Simulation summary

According to DFT-r2SCAN, TlGdW2O8 (I-4) has a formation energy of -2.48 eV/atom.
According to DFT-PBEsol, CsNi3Ge2Si2 (R-3m) has a formation energy of -0.34 eV/atom.
At the DFT-r2SCAN level, tetragonal Al1 Mn2 Ni5 (P4/mmm) shows a formation energy of -0.33 eV/atom.
At the DFT-PBEsol level, MgIrGa (Pnma) shows a formation energy of -0.42 eV/atom.
According to DFT-r2SCAN, rhombohedral B2 Co7 Sc3 (R-3m) has a formation energy of -0.34 eV/atom.
According to r2SCAN+rVV10, monoclinic Ag4 Li1 S10 Tl5 (C2/m) has a formation energy of -0.29 eV/atom.
According to DFT-r2SCAN, triclinic Ag8 Ga7 Mn1 O8 S8 (P1) has a formation energy of -1.00 eV/atom.
At the DFT-r2SCAN level, CaAg4W3O12 (P2/c) shows a formation energy of -1.83 eV/atom.
At the DFT-r2SCAN level, orthorhombic Co2 Mn1 Sn3 (Cmmm) shows a formation energy of -0.01 eV/atom.
According to r2SCAN+rVV10, hexagonal Bi6 C14 Cs2 Pb1 (P-6) has a formation energy of -0.05 eV/atom.
According to DFT-r2SCAN, cubic Mg17 Si12 (I-43m) has a formation energy of 0.14 eV/atom.
At the r2SCANh level, UHf22SnO24N16 (P1) shows a formation energy of -2.88 eV/atom.
At the DFT-PBEsol level, orthorhombic As2 O6 Zn3 (Pbam) shows a formation energy of -1.40 eV/atom.
At the DFT-r2SCAN level, trigonal C6 Hf4 Sn2 Ta3 (P-3m1) shows a formation energy of -0.79 eV/atom.
At the DFT-r2SCAN level, hexagonal Bi1 In2 Ni3 (P6/mmm) shows a formation energy of -0.08 eV/atom.
At the HSEsol level, rhombohedral Bi1 Ga24 In8 P31 (R3m) shows a formation energy of -0.41 eV/atom.
At the DFT-r2SCAN level, monoclinic ordered In0.25Al0.75N (Cm) shows a formation energy of -1.16 eV/atom.
According to DFT-r2SCAN, rhombohedral Na2 O6 Te1 Zr1 (R3) has a formation energy of -2.21 eV/atom.
According to r2SCAN+rVV10, tetragonal F7 K3 Mg2 (I4/mmm) has a formation energy of -3.52 eV/atom.
According to HSEsol, Na2LiCuTe2 (P-4m2) has a formation energy of -0.89 eV/atom.
At the DFT-r2SCAN level, tetragonal Ba4 O4 Rb1 (I4/mmm) shows a formation energy of -2.35 eV/atom.
At the DFT-r2SCAN level, orthorhombic Cr1 Na3 O4 (Pmn21) shows a formation energy of -2.01 eV/atom.
According to DFT-r2SCAN, FeNi11Al4 (I4/mmm) has a formation energy of -0.41 eV/atom.
At the DFT-PBEsol level, BaBiO3 (P-1) shows a formation energy of -1.84 eV/atom.
At the DFT-r2SCAN level, tetragonal Ba2 Ni1 O4 (I4/mmm) shows a formation energy of -2.09 eV/atom.
According to r2SCAN+rVV10, orthorhombic Na1 P1 Sn1 (Pnma) has a formation energy of -0.28 eV/atom.
At the DFT-r2SCAN level, monoclinic Cr1 La4 O12 Ru2 Ti1 (P21/c) shows a formation energy of -2.92 eV/atom.
According to r2SCAN+U, MgW2O6 (Pmn21) has a formation energy of -2.27 eV/atom.
At the r2SCAN+rVV10 level, Ba2La2Bi3 (R-3m) shows a formation energy of -1.08 eV/atom.
According to r2SCAN+rVV10, orthorhombic Sn1 Sr2 Te4 (Ama2) has a formation energy of -1.20 eV/atom.
According to DFT-r2SCAN, trigonal Cs1 Hf6 N9 Sr1 (P312) has a formation energy of -1.66 eV/atom.
According to DFT-r2SCAN, Tl2Si3O7 (P-421m) has a formation energy of -2.41 eV/atom.